According to DFT (r2SCAN), PtAgCu₂ (space group R-3m) (+1.6% [0001] uniaxial strain) has a density of states within about 0.2 eV of the Fermi level of 0.349 states/eV per atom.

According to hybrid DFT (HSE06), a sheet of CdZnI4 has an ionization potential of 6.78 eV.

According to PBE+U, Li₈CrO₆ (space group P6₃cm) has a volume of 9.6 Å³ per atom.

At the PBE+D3 level, Mg2Cl3Br (space group P3m1) (remark: doubtful: it includes the strain energy of another functional's geometry) shows an energy of formation of -1.91 eV per atom.

At the DFT (PBEsol) level, CaMn2Si4O12 (space group C2) shows a volume of 11.2 Å³ per atom.

According to DFT (PBEsol), Ge₂Si (space group I-4m2) ((001)-plane biaxial strain: +2%, cell clamped out of plane) (remark: without LO-TO splitting) has a top optical phonon of 384 cm⁻¹.

At the DFT (PBEsol) level, Cs₂PNO₆ (space group Pm) shows a mean electron mass of 1.03 electron masses.

According to PBE+D3(BJ), Al₃B₃N₄Sb₂ (space group Amm2) has a density of 3.546 g/cm³, a mean distance to the nearest neighbour of 1.705 Å, a lattice constant a of 6.442 Å, a lattice constant b of 2.759 Å, a lattice constant c of 21.76 Å and a mean distance from the Sb site to its first shell of neighbours of 2.298 Å.

At the DFT-LDA level, ordered Mg₀.₂₅Zn₀.₇₅S (space group P3m1) shows an energy of formation of -1.05 eV per atom.

According to DFT (PBE), LaY2ScO6 (space group R3) has a mean electron mass of 0.89 electron masses.

According to hybrid DFT (HSE06), ordered ScIn₀.₅Al₀.₅O₃ (space group R3) (biaxial ε∥ = +2%, (0001) plane) has a calculated smallest direct gap of 5.224 eV.

According to PET-OMat-S+D3(BJ) (machine-learned potential), BiGaSeTe2 (space group R3m) (remark: doubtful: the cell is unstable against strain in DFT) has an elastic constant C11 of 2.56 GPa, an elastic constant C12 of 90.77 GPa, an elastic constant C13 of 25.26 GPa, an elastic constant C33 of 41.60 GPa and an elastic constant C44 of -46.39 GPa.